Computed values

- Si(111)-(2×2) adatom/rest-atom model + 3.9 HF/nm² (adsorbed on the bare surface), reaction HF(g) → HF(surface, split or whole), 1.53 nm² supercell: RPBE//r2SCAN+rVV10 (remark: r2SCAN+rVV10 missed its lab check on metals; a rebuilt layer, which a real surface needn't reach) mean reaction energy (from zero up to this coverage) -2.36 eV, mean reaction energy (from 2.0 per nm² up to this coverage) -2.00 eV